First-principles data

monoclinic HfO2 (P21/c), Si on Hf's site next to W on Hf's site, net spin 1 μB at charge +3 and 0 μB at charge +2 by HISS (remark: the same atoms are lower as another defect; the host also self-traps holes; such values missed their lab check) -> E<sub>opt</sub> (vertical), hole photoionization to the valence band from charge +3 2.18 eV